Simulation summary

formula; system; functional; remark; ΔE_ads relative to the clean surface (positive = weaker adsorption) [eV]
atomic H adsorbed on Si-terminated tetragonal MoSi2(112) precovered with 1.8 C6H6 per nm²; A = 1.65 nm²; rev-vdW-DF2; "this method missed its lab check on clean surfaces; an adsorbed state may be short-lived; the clean surface's cell may differ in width"; 0.16